DFT results

formula & system & method & remark & result \\
\hline
otherwise H-passivated Si(001)-2×1 surface & reaction SiH2Cl* → SiH* + HCl(g) (elimination from an adsorbed fragment; the group's Cl leaves with one of its own H atoms) at the two atoms of one dimer (Si-SiH2Cl and Si-H), slab model with a 2.36 nm² lateral cell & transition-state theory on HSE06-D3(BJ)//r²SCAN+rVV10 & not checked against measurements & log10 of the rate coefficient in s⁻¹ for crossing the barrier from the path's starting point at 400 °C -7.4; log10 of the rate coefficient in s⁻¹ for crossing the barrier from the path's starting point at 600 °C -2.5; log10 of the rate coefficient in s⁻¹ for crossing the barrier from the path's starting point at 800 °C 0.5; log10 of the rate coefficient in s⁻¹ for crossing the barrier from the path's starting point at 1000 °C 2.6 \\
otherwise H-covered Si(001)-2×1 & reaction SiH3Cl(g) → SiH3* + Cl* (dissociative adsorption; SiH3 goes to the Ge atom and Cl to the Si atom) at the two atoms of one dimer (bare Si and bare Ge), 2.36 nm² cell & transition-state theory on HSE06-D3(BJ)//r²SCAN+rVV10 & r2SCAN+rVV10 missed its lab check on barriers & log₁₀ of the first-order rate constant for reaction from the adsorbed state, in s⁻¹, at 800 °C 11.0; log₁₀ of the first-order rate constant for reaction from the adsorbed state, in s⁻¹, at 1000 °C 11.1 \\